Computed values

Sn3SiAs4S4 (P1); r2SCAN+D3(BJ); CBM effective mass: 0.47 mₑ
Ir2PdZn4 (I4/mmm), neutral Pd interstitial, 28-atom simulation cell; DFT (PBEsol); N(E) within ~0.4 eV of EF: 0.294 states/eV per atom
FeIr2Pt(1 0 0) surface (I-4m2), 5.7 Å thick layer; HISS (remark: doubtful); workfunction: 5.14 eV
TaCo (Cmcm); EAM (force field) (remark: doubtful: it relaxed to a cell whose proportions differ from the given one's by over 8%); average volume per atom: 14.5 Å³/atom
Ti3Ni4Ge2SnSi (Imm2); DFT (PBEsol); average volume per atom: 14.0 Å³/atom
Ca3MnNiO6 (R-3c), neutral Mn vacancy, 44-atom cell; DFT (r2SCAN) (remark: not the ground state; doubtful); computed largest eigenvalue gap in the neighborhood of the Fermi level: 0.778 eV
Pd2Ag7(10-10) surface (P-31m), 8.5 Å thick layer; DFT (PBEsol); surface energy: 1.41 J m⁻²
Sr2NiH5 (I4mm), (100) surface, 5.2 Å film; DFT (r2SCAN); workfunction: 1.99 eV
gamma′-trinickel aluminide(3 1 1) surface (Pm-3m), 4.2 Å thick layer; PBEsol+DMFT; largest persistent d-electron local moment in the paramagnet: 0.386 Bohr magnetons; highest instantaneous on-site magnetic moment of the d electrons: 1.002 Bohr magnetons; m*/m_band: 2.162
LaCoPdSb2 (P4/nmm); MACE-MPA-0 (machine-learned potential); lowest zone-center optical phonon frequency (negative if imaginary): 37.23 cm^-1
InSb5Te9 (Cm), nanosheet, number of layers: 1; rVV10; cleavage energy: 0.44 J m⁻²
NiAgCu2 (I4/mmm), neutral Cu-on-Ag antisite, 32-atom cell, chemical potentials of the pure elements; hybrid DFT (HSE06) (remark: doubtful: it includes the strain energy of another functional's geometry); formation enthalpy: -0.42 eV
Y3Rh2NiIn3(10-10) surface (P-62m), 19.3 Å thick layer; hybrid DFT (HSE06); workfunction: 3.24 eV
Cu6InO8 (I4/mmm), N incorporated on the O sublattice, 1 of 16 replaced; DFT (PBEsol); N(E) within ~0.4 eV of EF: 0.443 states/eV per atom
AuGeP2(1 1 0) surface (I-42d), 9.8 Å thick layer; DFT (r2SCAN); surface energy: 0.61 J m⁻²
SrRh2As2 (I4/mmm), Sb incorporated on the As sublattice, 1 of 10 replaced; DFT (PBEsol); substitution energy: 0.51 eV